Formula	Symmetry	Case	Functional	Remark	Formation energy [eV]
HfZrN2	P-6m2	neutral Hf vacancy, under -1.2% of biaxial strain in the (0001) plane, 36-atom cell, from the pure elements	SevenNet-l3i5 (machine-learned potential)	-	3.72
M'-yttrium tantalate	P2/c, no. 13	neutral Y-site vacancy (V_Y), 24-atom cell, from the pure elements	MACE-MPA-0+D3(BJ) (machine-learned potential)	-	13.24
C1 N4 Si2	Aea2, no. 41	neutral H interstitial defect (H_i), 28-atom cell, from the pure elements	MACE-MPA-0+D3(BJ) (machine-learned potential)	-	-0.07
Sn2S2SeTe	P3m1	neutral Te vacancy, 24-atom cell, from the pure elements	r2SCAN+D3(BJ)	doubtful: it includes the strain energy of another functional's geometry	0.82